At the DFT-r2SCAN level, a (11-20) slab of NiPdCo (~8 Å thick, outermost Pd replaced by Pt) shows an average DOS within approximately ±0.2 eV of the Fermi level of 0.872 states/eV per atom, a spin polarization P close to the Fermi level of -69.31 % and a maximum site-projected spin moment of 2.168 μ_B.

At the vdW-DF2 level, the (010) surface of MoP2 [Cmc21] (5.6 Å film) shows an average DOS within approximately ±0.2 eV of the Fermi level of 0.582 states/eV per atom.

According to r2SCAN+rVV10, the (11-20) surface of SrAu2 [P6/mmm] (12.0 Å film) has an average DOS within approximately ±0.2 eV of the Fermi level of 0.268 states/eV per atom.

At the DFT (LDA) level, TaZr<sub>2</sub>C<sub>3</sub> [P-3m1, trigonal] shows an average DOS within approximately ±0.2 eV of the Fermi level of 0.261 states/eV per atom.

At the DFT-PBEsol level, a (11-20)-oriented NbTaN surface [P3m1, trigonal] (4.6-Å-thick slab) shows an average DOS within approximately ±0.2 eV of the Fermi level of 0.769 states/eV per atom.

At the PBE+D3 level, a (110)-oriented β-SrSi<sub>2</sub> surface (4.7-Å-thick slab) shows an average DOS within approximately ±0.2 eV of the Fermi level of 0.354 states/eV per atom.

According to PW91, a (100)-oriented Al<sub>3</sub>Li surface [I4/mmm, tetragonal] (12.1-Å-thick slab) has an average DOS within approximately ±0.2 eV of the Fermi level of 0.357 states/eV per atom.

At the DFT-PBE level, a (010)-oriented ordered Hf<sub>0.25</sub>Ti<sub>0.75</sub>N surface [C2/m, monoclinic] (7.7-Å-thick slab) shows an average DOS within approximately ±0.2 eV of the Fermi level of 0.570 states/eV per atom.